Simulation summary

HSE06 gives KNa(SH)$_{2}$ [C2/m] a theoretical band gap of 4.3 eV.
HSE06 predicts that SrCoIO$_{6}$ [P312] has a theoretical band gap of 4.2 eV.
r2SCAN gives La$_{3}$Pt$_{7}$Au$_{2}$ [R$\bar{3}$m] a theoretical band gap of 0.0 eV.
HSE06 gives Ra$_{4}$PbS$_{5}$ [I4] a theoretical band gap of 3.2 eV.
r2SCAN gives W$_{2}$FeNi$_{6}$ [C2/m] a theoretical band gap of 0.0 eV.
HSE06 predicts that Ba$_{2}$IrPdN [P4/mmm] has a theoretical band gap of 0.0 eV.
r2SCAN+rVV10 gives BaFeSi [Cmcm] a theoretical band gap of 0.0 eV.
GW (G0W0@r2SCAN) gives 6H-ZnS [P63mc] a theoretical band gap of 3.7 eV. Experimentally, it has a band gap of 3.84 eV (6H).
HSE06 predicts that C$_{8}$H$_{6}$Br$_{2}$O [P2$_{1}$2$_{1}$2$_{1}$] has a theoretical band gap of 4.1 eV.
HSE06 predicts that Ag$_{4}$CuCl$_{8}$ [C2/m] has a theoretical band gap of 0.0 eV.
HSE06 gives layered Li$_{2}$Ti$_{3}$O$_{7}$ a theoretical band gap of 4.8 eV.
HSE06 predicts that Li$_{4}$PmHo$_{3}$Se$_{8}$ [R$\bar{3}$m] (remark: 4f levels left out) has a theoretical band gap of 2.3 eV.